Computed values

* N1 Ti1 (space group Fm-3m), argon hopping between interstitial positions, between jumps Ar replaces a lattice N and forces it out, taken at the rate-limiting saddle for 3D migration, where Ar adjoins 4 N and 4 Ti and host N lies off the regular sites: r2SCAN nearest Ar–N separation 2.09 angstrom, nearest Ar–Ti separation 2.17 angstrom, d(Ar–V_N) with the vacancy at the nearest ideal N site 1.30 angstrom